Q: What does AMSET without the carriers' screening of phonons (r2SCAN's bands fitted to HSE06's, with spin-orbit coupling) give for HgAs2 (space group No. 164)?
A: The Seebeck coefficient with 10¹⁹ electrons per cm³ at 900 K by AMSET is -418 μV/K.

Q: What does AMSET without the carriers' screening of phonons (r2SCAN's bands fitted to HSE06's, with spin-orbit coupling) give for Cu2MoO4 (space group No. 13) (temperature: 900, bands: hse06, carriers: electrons, doping: 19)?
A: The Seebeck coefficient with 10¹⁹ electrons per cm³ at 900 K by AMSET is -613 μV/K, the peak power factor with electrons at 900 K by AMSET is 7.1 μW/(cm K²), the peak power factor with electrons at 900 K by AMSET along the best axis is 9.9 μW/(cm K²), the ratio of the best axis's peak power factor with electrons at 900 K by AMSET to the worst axis's at that doping is 2.1 and the peak figure of merit with electrons at 900 K for an assumed lattice is 0.56.

Q: What does AMSET without the carriers' screening of phonons (r2SCAN's bands fitted to HSE06's, with spin-orbit coupling) give for La3BiO7 (space group No. 63) (temperature: 900, bands: hse06, carriers: electrons, doping: 19)?
A: The Seebeck coefficient with 10¹⁹ electrons per cm³ at 900 K by AMSET is -376 μV/K, the peak power factor with electrons at 900 K by AMSET is 1.6 μW/(cm K²), the peak power factor with electrons at 900 K by AMSET along the best axis is 2.1 μW/(cm K²), the ratio of the best axis's peak power factor with electrons at 900 K by AMSET to the worst axis's at that doping is 1.7 and the peak figure of merit with electrons at 900 K for an assumed lattice is 0.13.